Computed values

## thallium difluorophosphate [No. 63]
r2SCAN with spin–orbit coupling results
valence spin splitting: 0.00 meV
valence spin splitting coefficient α: 0.00 eV Å
conduction spin splitting: 0.00 meV
conduction spin splitting coefficient α: 0.00 eV Å

## LaAuIn2 [I4/mmm]
DFT (r2SCAN) results
states at Fermi level with spin-orbit coupling: 0.47 per eV per atom

## LiCaTiF6 [No. 9]
r2SCAN+U results
nearest neighbours (Ti–F): 1.94 Å
nearest neighbours (Li–F): 1.99 Å
nearest neighbours (Ca–F): 2.26 Å

## CrMn5Fe2 [No. 139]
DFT (r2SCAN) results
unscreened plasma energy of free electrons: 2.74 eV
least unscreened plasma energy over polarisations: 2.64 eV
lowest plasmon: 8.38 eV
plasmonic quality −ε1/ε2 at 633 nm: 0.03
sunlight absorbed by an opaque piece: 42 %
daylight through a 10 nm film: 18 %

## La4Mg7Sn6 [C2/m]
DFT (r2SCAN) results
magnetisation: 0.016 T
spin polarisation at Fermi level: 14 %

## CaScTe2 [No. 166]
r2SCAN+rVV10 results
energy of formation: -1.58 eV/atom

## KCuMnCl6 [No. 5]
r2SCAN+U+rVV10 results
site moments (Cu): 0.60 μB
site moments (Mn): 3.75 μB

## Sr2Pt3O8 [No. 12]
DFT (r2SCAN) results
bulk modulus: 125 GPa

## K3Sr2NpO6 [No. 12]
DFT (r2SCAN) results
nearest neighbours (Np–O): 2.17 Å
nearest neighbours (Sr–O): 2.53 Å
nearest neighbours (K–O): 2.72 Å

## V7S8 [No. 152]
hybrid DFT (HSE06) results
calculated band gap: 0.77 eV

## Sr2UN3 [No. 70]
DFT (r2SCAN) results
volume: 16.9 Å³/atom

## FePd8In2 [No. 71]
DFT (r2SCAN) results
electrons per atom (filled shells, In 5p): 1.9
band centre from the Fermi level (filled shells, In 5p): -3.24 eV